Simulation summary

formula  space group  case  functional  remark  result
C6H14F2N2O10Sn2  No. 2  at 3 GPa  r2SCAN+rVV10  -  hole effective mass m_h* harmonically averaged over directions 1.939 m0
Pb2Mg2SSe3  P4mm  +3% biaxial strain in the (110) plane, other dimensions held  LDA  -  hole effective mass m_h* harmonically averaged over directions 0.262 m0; strain energy 18.47 meV per atom; ⟨σ_∥⟩ (tension positive) 3.775 GPa
wurtzite-kesterite ZnAg2SiS4  -  -1.5% uniaxial strain along [010]  r²SCAN  -  hole effective mass m_h* harmonically averaged over directions 0.912 m0; strain energy 0.809 meV per atom; uniaxial stress (tension positive) -0.765 GPa
lead titanium oxide Pb2TiO4  No. 139  on the lattice of Ca2TiO4  r²SCAN  -  hole effective mass m_h* harmonically averaged over directions 0.392 m0
Ga5InTe3Se3  No. 8  +1% biaxial strain in the (001) plane  r2SCAN+D3(BJ)  -  hole effective mass m_h* harmonically averaged over directions 0.445 m0; strain energy 0.982 meV per atom; ⟨σ_∥⟩ (tension positive) 0.636 GPa
magnesium metagermanate  No. 11  at 3 GPa  rev-vdW-DF2  doubtful  hole effective mass m_h* harmonically averaged over directions 4.427 m0
lanthanum niobium oxide La3NbO7  No. 62  +2.4% biaxial strain in the (100) plane  r2SCAN+SOC  -  hole effective mass m_h* harmonically averaged over directions 2.899 m0
Cu3CoC6N6  No. 162  -  MS1  -  hole effective mass m_h* harmonically averaged over directions 1.903 m0
Be-Co-Ir-Al compound Be8CoIrAl2  No. 115  -  r²SCAN  -  hole effective mass m_h* harmonically averaged over directions 0.298 m0; median photon energy hν for optical transitions 2.984 eV
yttrium silver selenide YAgSe2  No. 113  -  GGA-PBEsol  -  hole effective mass m_h* harmonically averaged over directions 0.494 m0; Voigt–Reuss–Hill shear modulus 28.50 GPa; aggregate Young's modulus Y (VRH) 73.44 GPa; elastic stiffness constant C11 92.19 GPa; elastic stiffness constant C12 43.04 GPa
sodium magnesium cadmium phosphide NaMg3CdP3  No. 25  -  LDA  -  hole effective mass m_h* harmonically averaged over directions 0.398 m0
Ag3AlGa2S6  P31c  +2.4% uniaxial strain along [11-20], other dimensions held  GGA-PBEsol  doubtful  hole effective mass m_h* harmonically averaged over directions 0.618 m0